Task: estimate the DFT (r2SCAN) result for La3Ge2S8Cl (C2/c).
Answer: nearest-neighbour bond length d(Ge–S) 2.20 angstrom, nearest-neighbour bond length d(La–Cl) 2.90 angstrom and nearest-neighbour bond length d(La–S) 2.93 angstrom

Q: What does DFT (r2SCAN) give for IrRe (P-6m2, No. 187)?
A: The nearest-neighbour bond length d(Re–Ir) is 2.70 angstrom.